Calculated properties

crystal	space group	case	theory	remark	result	experiment
MoSi2C3	P3m1	neutral Mo vacancy defect (site 1 of 2), 48-atom cell, from the pure elements	PET-OMat-S (machine-learned potential)	-	ΔEf 3.09 eV	-
B3N2P	Cm	(010)-oriented surface, 4.0 Å film	PBE	-	WF 5.99 eV	-
ZrPtS2Te2	Pm	isolated sheet, 1 layer	PBE	doubtful: it includes the strain energy of another functional's geometry	heat of formation -0.71 eV atom⁻¹	-
orthorhombic ZnSiN2	-	(010)-oriented surface, 9.4 Å film	PBEsol	-	specific surface energy 2.18 J/m2	-
alpha-Ti	P63/mmc	(0001) surface, 11.3 Å film	PBE	-	DOS within ~0.2 eV of EF 1.338 states/eV per atom	-
HfSnSi2O8	P1	-	r²SCAN+rVV10	doubtful: it includes the strain energy of another functional's geometry	heat of formation -2.75 eV atom⁻¹	-
LiAg2	P2/m	-	PBEsol	-	lowest zone-center optical phonon frequency (negative if imaginary) 57.32 1/cm	-
In4Ga3AlN8	Pm	-	PBE	-	lattice parameter a 5.875 angstrom; cell length b 3.376 angstrom; unit cell dimension c 11.05 angstrom; volumetric mass density 6.117 g cm⁻³; mean nearest-neighbour (NN) spacing 2.012 angstrom; conventional-cell β 90.03 degrees	-
KAgGeF6	F-43m	In incorporated on the Ge sublattice, 1 in 4	PBEsol	-	net spin magnetisation per cell 0.999 Bohr magnetons; maximum spin magnetic moment on a single atom 0.225 Bohr magnetons	-
HfTiGeSiO8	Pm	-	BLYP	-	me* 1.05 m_e	-
HfZrSi2O8	I-4m2	-	PBEsol	-	volumetric mass density 5.767 g cm⁻³; mean nearest-neighbour (NN) spacing 1.720 angstrom; lattice parameter a 6.608 angstrom; unit cell dimension c 5.986 angstrom; mean nearest-neighbour (NN) distance of hafnium for a coordination number of 8 2.187 angstrom; mean nearest-neighbour (NN) distance of zirconium for a coordination number of 8 2.192 angstrom	-
HfZr2Se6	P-31m	isolated sheet, 1 layer	PBE0@PBE	-	electron affinity χ 4.37 eV	-
HfPtSe3Te	P3m1	Ti incorporated on the Hf sublattice, 1 in 4	PBE	doubtful: it includes the strain energy of another functional's geometry	substitution energy E_sub 0.95 eV	-
Na5Cl4Br	R-3m	(11-20)-oriented surface, 6.0 Å film	PBEsol	-	ionization potential (IP) 5.87 eV	-
monoclinic HfO2	P21/c	neutral O vacancy (4-fold site), 24-atom cell	HSE06@PBE	-	calculated largest gap near EF 2.978 eV; calculated energy gap between occupied and unoccupied states 2.312 eV	undoped HfO2 (monoclinic, P21/c): band gap 5.8 eV
CoNiAlIn	I4/mmm	-	revPBE	-	DOS within ~0.4 eV of EF 0.525 states/eV per atom; degree of spin polarisation around EF -0.11 %; maximum spin magnetic moment on a single atom 0.639 Bohr magnetons	-
ZrTi2N3	Immm	(010)-oriented surface, 8.7 Å film	PBEsol	-	specific surface energy 1.51 J/m2	-
HfSiO4	Pmma	-	SevenNet-l3i5 (machine-learned potential)	-	heat of formation -3.02 eV atom⁻¹	HfSiO4 (hafnon (zircon structure), I41/amd): formation enthalpy -2050.6 kJ/mol, or -3.5422 eV/atom (298 K, drop solution calorimetry)
In2GaAlAsP3	Pmm2	-	PBE	-	modulus of rigidity (Hill average) 36.90 GPa; E_Hill 93.15 GPa; E_mix (ref. In2GaAlAs4 and In2GaAlP4, both Pmm2) 9.354 meV/atom; ν (Hill average) 0.262; empirical Vickers hardness estimate 5.573 GPa; longitudinal wave velocity of the polycrystalline aggregate 5.195 km/s	-
wurtzite AlN	P63mc	(10-10)-oriented surface, 21.4 Å film	LDA	-	specific surface energy 2.49 J/m2	-
CdCl2-type NiCl2	R-3m	Se substituting for Cl, under -4.5% of biaxial strain in the (0001) plane, 12.5% Se	PBEsol+SOC	-	net spin magnetisation per cell 6.985 Bohr magnetons; maximum spin magnetic moment on a single atom 1.413 Bohr magnetons	-
Sb2SeTe2	R3m	Ti substituting for Sb (next to 3 Se and 3 Te), 1 in 14	r²SCAN+D3(BJ)	-	lattice parameter a 4.183 angstrom; unit cell dimension c 29.89 angstrom; average of the 6 shortest interatomic distances from the doping site 2.761 angstrom; ΔV_atom/V_atom -1.245 %	-
Zn6Te3S2Se	P-4m2	-	PBEsol	-	volumetric mass density 5.316 g cm⁻³; mean nearest-neighbour (NN) spacing 2.453 angstrom; lattice parameter a 4.084 angstrom; unit cell dimension c 17.20 angstrom; mean nearest-neighbour (NN) distance of sulfur for a coordination number of 4 2.382 angstrom; mean nearest-neighbour (NN) distance of tellurium for a coordination number of 4 2.588 angstrom	-
Mg16ScAl12	I-43m	In incorporated on the Mg sublattice (16-fold site), 1 in 16	LDA	-	DOS within ~0.4 eV of EF 0.379 states/eV per atom	-
TiTaGe2Si2	C2	(100)-oriented surface, 4.3 Å film	r2SCAN	-	mean nearest-neighbour (NN) spacing 2.522 angstrom; height difference between the highest and lowest nuclei in the film 2.515 angstrom; minimum distance between any two atoms 2.450 angstrom	-
ZnCd4HgS6	Pm	-	PBEsol	-	hole effective mass mh* harmonically averaged over directions 0.244 m_e; E_mix (ref. Cd5HgS6 and Zn5HgS6, both Pm) 7.575 meV/atom	-
Cr2AsSb	Pmn21	(100)-oriented surface, 3.6 Å film	PBEsol	-	calculated energy gap 0.00 eV	-
MnCo2	P-3m1	-	MEAM (force field)	-	average volume per atom 11.4 Å³ per atom	-
pyrite-type MgTe2	Pa-3	As substituting for Te, 1 in 16	PBE	-	substitution energy E_sub 1.13 eV	-
ZrO2	Pnma	neutral Zr vacancy defect, 24-atom cell	r2SCAN	-	net spin magnetisation per cell 4 Bohr magnetons; maximum spin magnetic moment on a single atom 0.746 Bohr magnetons	-
TiMoSi4	F222	(110)-oriented surface, 8.2 Å film	PBEsol	-	WF 4.31 eV	-
rhombohedral BiAlO3	R3c	(11-20)-oriented surface, 8.0 Å film	r2SCAN	-	ionization potential (IP) 5.87 eV	-